Computed values

- Ba2MgAl3Ge4 (P-4m2, no. 115), neutral aluminum vacancy defect (Vac_Al) (4-fold site), cell size N_atoms = 30: GGA-PBEsol density of states within about 0.4 eV of the Fermi level 0.211 states/eV per atom
- Ti2MoRu (P4/mmm), neutral Ru vacancy, 32-atom cell: r²SCAN+rVV10 density of states within about 0.4 eV of the Fermi level 0.917 states/eV per atom
- ScMoB2 (Amm2, no. 38), neutral boron vacancy defect (Vac_B) (8-fold site), cell size N_atoms = 28: r²SCAN+SOC density of states within about 0.4 eV of the Fermi level 0.446 states/eV per atom
- ScCuGe (P-62m, no. 189), indium replacing germanium (In_Ge) (next to 6 Cu and 3 Sc), x_In = 5.56%: GGA-PBEsol density of states within about 0.4 eV of the Fermi level 0.264 states/eV per atom
- BaMg6Ag2 (P4/mmm, no. 123): mBEEF density of states within about 0.4 eV of the Fermi level 0.479 states/eV per atom
- Hf4AuGaN2 (P-6m2, no. 187), iron replacing gallium (Fe_Ga), on 1 of 4 sublattice sites: v2-sregTM (remark: doubtful: the run may have ended in a false, metastable or unconverged electronic or spin state) density of states within about 0.4 eV of the Fermi level 0.486 states/eV per atom, net spin moment of the cell 0.039 μB, largest spin moment on one atom 0.044 μB
- Ti3AlC (C2/m, no. 12), gold replacing titanium (Au_Ti), on 1 of 21 sublattice sites: r²SCAN density of states within about 0.4 eV of the Fermi level 0.654 states/eV per atom
- TiMo3Se3Te5 (P1, no. 1), antimony replacing selenium (Sb_Se) (next to 1 Mo and 2 Ti), on 1 of 6 sublattice sites: r²SCAN+rVV10 density of states within about 0.4 eV of the Fermi level 0.466 states/eV per atom
- Rh4CuZnGa2 (P4/mmm): r²SCAN density of states within about 0.4 eV of the Fermi level 0.588 states/eV per atom
- MgPtPd4 (Cmmm, no. 65): BEEF-vdW density of states within about 0.4 eV of the Fermi level 0.914 states/eV per atom
- ordered Ta1.5Nb1.5W2Mo2 (Cmmm, no. 65): HSE density of states within about 0.4 eV of the Fermi level 0.520 states/eV per atom, energy of mixing from Ta3W2Mo2 and Nb3W2Mo2 in the Fmmm structure -1.132 meV/atom
- CaIr2Al9 (P6/mmm, no. 191): GGA-PBEsol density of states within about 0.4 eV of the Fermi level 0.218 states/eV per atom, shear modulus (Hill average) 49.64 GPa, Young's modulus (Hill average) 125.3 GPa, elastic constant C11 174.8 GPa, elastic constant C12 84.45 GPa, elastic constant C13 50.03 GPa
- Hf5Ge3 (P63/mcm, no. 193), zirconium replacing hafnium (Zr_Hf) (15-fold site), on 1 of 20 sublattice sites: GGA-PBEsol density of states within about 0.4 eV of the Fermi level 0.499 states/eV per atom
- TaNb2Mo3 (Pmma, no. 51): r²SCAN+SOC density of states within about 0.4 eV of the Fermi level 0.729 states/eV per atom
- Mg5Si3 (Fmmm, no. 69), germanium replacing silicon (Ge_Si) (5-fold site), on 1 of 12 sublattice sites: HSE density of states within about 0.4 eV of the Fermi level 0.245 states/eV per atom
- Ta4NbW11Ge4Si28 (I4mm): mBEEF density of states within about 0.4 eV of the Fermi level 0.227 states/eV per atom
- ZrNbSb (Pnma, no. 62): rev-vdW-DF2 density of states within about 0.4 eV of the Fermi level 0.499 states/eV per atom
- HfTiSe3Te (P3m1), Bi substituting for Te, 1 in 4: HSE06+D3(BJ) density of states within about 0.4 eV of the Fermi level 0.287 states/eV per atom
- Mo2Ru3Si3Ge2 (P2/m, no. 10), neutral molybdenum vacancy defect (Vac_Mo), cell size N_atoms = 30: HISS density of states within about 0.4 eV of the Fermi level 0.299 states/eV per atom
- LaAl2Si2 (P-3m1, no. 164), neutral silicon vacancy defect (Vac_Si), cell size N_atoms = 45: GGA-PBEsol density of states within about 0.4 eV of the Fermi level 0.399 states/eV per atom
- MgSc6Cu5 (Cmmm, no. 65), neutral copper vacancy defect (Vac_Cu) (site 3 of 3), cell size N_atoms = 36: r²SCAN density of states within about 0.4 eV of the Fermi level 0.768 states/eV per atom
- CaIn6Ga (P4/mmm, no. 123), neutral calcium on the gallium site (Ca_Ga), cell size N_atoms = 32: HSE density of states within about 0.4 eV of the Fermi level 0.392 states/eV per atom
- Ti4W4C5 (R3m, no. 160), boron replacing carbon (B_C) (site 2 of 3), on 1 of 10 sublattice sites: vdW-DF2 density of states within about 0.4 eV of the Fermi level 0.523 states/eV per atom
- CaY6Se8 (Fm-3m), neutral Y vacancy, 60-atom cell: HSE (remark: doubtful) density of states within about 0.4 eV of the Fermi level 0.282 states/eV per atom
- Ir4Cu (I4/m): rMS-RPBEl density of states within about 0.4 eV of the Fermi level 0.919 states/eV per atom
- Zr3Ti3CoSe2 (P-62m): HSEsol density of states within about 0.4 eV of the Fermi level 0.482 states/eV per atom, shear modulus (Hill average) 91.91 GPa, Young's modulus (Hill average) 230.1 GPa, elastic constant C11 257.5 GPa, elastic constant C12 95.48 GPa, elastic constant C13 105.4 GPa
- Pt3In7 (Im-3m, no. 229): r²SCAN+rVV10 density of states within about 0.4 eV of the Fermi level 0.234 states/eV per atom
- IrAu8 (I4/mmm), Cu substituting for Au (next to 11 Au and 1 Ir), 12.5% Cu: GGA-PBEsol density of states within about 0.4 eV of the Fermi level 0.536 states/eV per atom
- Ti4Co7Ge6 (Im-3m, no. 229), tantalum replacing titanium (Ta_Ti), on 1 of 8 sublattice sites: GGA-PBEsol density of states within about 0.4 eV of the Fermi level 0.805 states/eV per atom
- La4AsTe3 (R-3m, no. 166), neutral tellurium vacancy defect (Vac_Te) (site 1 of 2), cell size N_atoms = 32: GGA-PBEsol density of states within about 0.4 eV of the Fermi level 0.627 states/eV per atom
- SrCa2LaNi (P4/mmm, no. 123): rev-vdW-DF2 density of states within about 0.4 eV of the Fermi level 0.952 states/eV per atom
- Hf3Rh2Al3 (P-62m, no. 189), germanium replacing aluminum (Ge_Al), on 1 of 9 sublattice sites: HISS density of states within about 0.4 eV of the Fermi level 0.319 states/eV per atom